AgCu2I4 (#111), (001) in-plane biaxial strain of -2.4% by r²SCAN → strain normal to the (001) plane 3.577 %
Pb4CdS5 (R-3m) by PBEsol → formation energy -0.55 eV/atom
Zn4S2SeTe (#121) by LDA → volume 21.5 Å³/atom
Al2B2N2SbAs (#8) by HSE06 → volume 13.3 Å³/atom